DFT results

compound	space group	system	method	calculated bandgap energy [eV]
Hf3TaN4	Pmm2, orthorhombic	+1.5% uniaxial deformation along [100]	HSE06	0.00
TiPtCu2	Cmcm, orthorhombic	-	SOGGA11	0.00